Rb<sub>3</sub>I<sub>2</sub>Cl [Cmcm] by PET-OMAD-S (machine-learned potential) → transverse speed of sound in a polycrystal 1.211 km/s, elastic Debye temperature 114.4 K
BaLa<sub>2</sub>InN [P4/mmm] by MS-B86bl → density of states within about 0.2 eV of the Fermi level 0.719 states/eV per atom
Tl<sub>5</sub>Cl<sub>2</sub>Br<sub>3</sub> [C2/m] by PET-MAD-S 1.6 (machine-learned potential) → volume 36 Å³ per atom
Y<sub>2</sub>Co<sub>2</sub>RhGe [C2/m] by HSE06 → longitudinal speed of sound in a polycrystal 4.939 km/s, transverse speed of sound in a polycrystal 2.411 km/s, elastic Debye temperature 318.9 K
BGa<sub>4</sub>P<sub>4</sub>Sb [R3m] by r²SCAN (remark: without LO-TO splitting) → top optical phonon 563 cm⁻¹
TiSi2-type RuAl<sub>2</sub>, ε_[010] = +1.5%, uniaxial by PBEsol → lowest optical phonon at the zone centre (negative if imaginary) 134.2 cm⁻¹
GaAl<sub>2</sub>N<sub>3</sub> [Imm2] by AM05 (remark: doubtful: it includes the strain energy of another functional's geometry) → energy of formation -1.1 eV per atom
ScCd<sub>3</sub>AlO<sub>6</sub> [R3m] by PBEsol → lowest optical phonon at the zone centre (negative if imaginary) 25.77 cm⁻¹
Zr<sub>3</sub>NbGa<sub>2</sub>N<sub>2</sub> [P3m1] by r²SCAN → volume 16 Å³ per atom
ZrTi3Au4 [P4mm] by PBEsol → calculated band gap 0.0 eV
BaLu2ZnSe5 [I4/mcm] by PBEsol (remark: without LO-TO splitting) → top optical phonon 280 cm⁻¹
Sn<sub>3</sub>Pb<sub>2</sub>Si<sub>3</sub> [P3m1] by r²SCAN → energy of formation 0.3 eV per atom
Fe6Ga2C [P4/mmm] by LDA (remark: doubtful: it includes the strain energy of another functional's geometry) → energy of formation -0.1 eV per atom
InSb<sub>2</sub> [P-3m1] by HSE06 → energy of formation 0.0 eV per atom
NbAuAl<sub>2</sub> [P4/mmm], under biaxial strain of +2% in the (100) plane, other dimensions fixed by r²SCAN (remark: without LO-TO splitting) → top optical phonon 310 cm⁻¹
LaCoZnGa<sub>2</sub> [I-4m2] by LAK (remark: doubtful: it includes the strain energy of another functional's geometry) → energy of formation -0.5 eV per atom
CuAl<sub>5</sub> [P-3m1] by PBEsol → resistivity times mean free path, ρλ (along c) 8.331 10⁻¹⁶ Ω m²
AgHg<sub>2</sub>GaTe<sub>4</sub> [I-42m], -2.4% (001) biaxial strain by PBEsol+D3 → volume 31 Å³ per atom
Fr<sub>2</sub>Rb<sub>6</sub>Te<sub>3</sub>Se [Fmm2] by r²SCAN → volume 53 Å³ per atom
PtAuGa [P6<sub>3</sub>/mmc] by MACE-MPA-0 (machine-learned potential) → lowest optical phonon at the zone centre (negative if imaginary) -28.25 cm⁻¹
Cs<sub>2</sub>ZnGeTe<sub>4</sub> [I-42m] by r2SCAN+SOC → volume 38 Å³ per atom
In<sub>5</sub>PAs<sub>4</sub> [I-4m2], -1.2% (001) biaxial strain by PBEsol (remark: without LO-TO splitting) → top optical phonon 307 cm⁻¹
NbMnRuIr [F-43m], under biaxial strain of +1% in the (111) plane, other dimensions fixed by r²SCAN → net moment 1.2 μB per atom
Ga<sub>3</sub>NPAs [P3m1] by PBEsol → lattice constant a 3.684 Å, lattice constant c 9.124 Å, density 5.094 g/cm³, mean distance to the nearest neighbour 2.179 Å, shortest distance from P to its first shell of neighbours 2.306 Å, longest distance from P to its first shell of neighbours 2.322 Å